Calculated properties

WS2, atomically thin sheet, two layers, turned 180°, S over a hollow by LDA => valence band maximum below the vacuum level 5.2 eV